Formula; Symmetry; Case; Theory; Remark; Result
tetragonal FePd₅Sb; P4/mmm; -; hybrid DFT (HSE06); -; "mean density of states in a window of roughly ±0.4 eV centred on E_F 0.200 states/eV per atom; maximum spin magnetic moment on a single atom 3.942 μ_B"
tetragonal MgLa₂Zn₃Al₄; P-4m2; -; DFT (PBEsol); without LO-TO splitting; ω_max(Γ) 335 cm⁻¹
tetragonal Li₂SrGeSe₄; I-42m; -; PET-OMat-S (machine-learned potential); -; "c44 17.97 GPa; Hill-averaged Poisson ratio 0.285; longitudinal wave speed c_L in a polycrystal 3.704 km s⁻¹; polycrystalline shear wave velocity 2.031 km s⁻¹; θ_D from the mean sound velocity 231.1 K"
triclinic C₁₇H₂₂O₅S; P1; at p = 3 GPa; RS-DDH; -; computed electronic band gap 5.75 eV
orthorhombic MgSc₂SnN₄; Pmm2; -; r2SCAN+SOC; -; CBM effective mass 0.21 mₑ
monoclinic Sr₂Ca₂Sn₃GeN₄; Pm; -; DFT (LDA); doubtful: it includes the strain energy of another functional's geometry; E_f -0.91 eV atom⁻¹
rock-salt CaS; -; -; DFT (r2SCAN); -; reciprocal of the direction-averaged inverse hole effective mass 0.523 mₑ
LiTiPO; Pmma; -; PET-OMat-S (machine-learned potential); -; θ_D from the mean sound velocity 425.3 K
tetragonal CrIr₄Rh₂Pd; P-4m2; -; DFT (PBEsol); -; computed electronic band gap 0.00 eV
orthorhombic MgGeS₃; Pnma; -; GW (G0W0 from r2SCAN); -; "computed E_g^dir 1.186 eV; median photon energy hν for optical transitions 4.210 eV"
Pb4ZnS5; I4; on the lattice of Pb4CdS5; DFT (PBEsol); -; reciprocal of the direction-averaged inverse hole effective mass 0.423 mₑ
orthorhombic Ba₂HgSbBi; Cmc2₁; -; hybrid DFT (HSE06); -; computed E_g^dir 0.257 eV